First-principles data

Within r²SCAN, Ga3Hf3Nb2 [P63/mcm] is found to have a magnetic moment per atom of 0.00 μB per atom. BaP3Rh5 [Cmcm] was studied in r²SCAN, where its magnetic moment per atom equals 0.00 μB per atom. Ca3Cu4Ge4 [Immm] was studied in r²SCAN, where its magnetic moment per atom equals 0.00 μB per atom. KLiFe2Si4O12 [C2] was studied in r²SCAN+U, where its magnetic moment per atom equals 0.00 μB per atom. Within r²SCAN, CaFI [P4/nmm] is found to have a magnetic moment per atom of 0.00 μB per atom. Within HSE06, Ba3Bi2N2Sr3 [P63/mmc] is found to have a magnetic moment per atom of 0.00 μB per atom. CuGe2As3 [Cc] was studied in r²SCAN, where its magnetic moment per atom equals 0.00 μB per atom. Within r²SCAN, MgBe2Se3 [Cmc21] is found to have a magnetic moment per atom of 0.00 μB per atom. Br2Sr [Pnma] was studied in r²SCAN, where its magnetic moment per atom equals 0.00 μB per atom. AlCrMgO4 spinel [Imma] was studied in HSE06, where its magnetic moment per atom equals 0.00 μB per atom. Within r²SCAN, stannite Cu2GeMnTe4 is found to have a magnetic moment per atom of 0.00 μB per atom. Within r²SCAN, Ca3Ni2O7 [Cmc21] is found to have a magnetic moment per atom of 0.00 μB per atom. Within r²SCAN, OTiZr3 [Pm-3m] is found to have a magnetic moment per atom of 0.00 μB per atom. CeNa2O4Rb2 [C2/m] was studied in HSE06, where its magnetic moment per atom equals 0.00 μB per atom. BH3Li [C2/m] was studied in r²SCAN+rVV10, where its magnetic moment per atom equals 0.00 μB per atom. Within PBEsol, spinel CuS4Ti2 [Fd-3m] is found to have a magnetic moment per atom of 0.00 μB per atom. Within r²SCAN+rVV10, Ca2(CN2)I2 [C2/m] is found to have a magnetic moment per atom of 0.00 μB per atom. BaGa2Se2Te2 [Cccm] was studied in r²SCAN+rVV10, where its magnetic moment per atom equals 0.00 μB per atom. GeMn5 [P-1] was studied in r²SCAN, where its magnetic moment per atom equals 0.00 μB per atom. Fe7Ni5 [C2/m] was studied in r²SCAN, where its magnetic moment per atom equals 1.93 μB per atom. Co4Sc5Zr [Cm] was studied in r²SCAN, where its magnetic moment per atom equals 0.00 μB per atom. Within r²SCAN+U, NaMnSi2O6 [C2/c] is found to have a magnetic moment per atom of 0.40 μB per atom. Ge2Te3 [C2/m] was studied in r²SCAN+rVV10, where its magnetic moment per atom equals 0.00 μB per atom. Within r²SCAN, layered antiperovskite Br3Li7O2 [I4/mmm] is found to have a magnetic moment per atom of 0.00 μB per atom.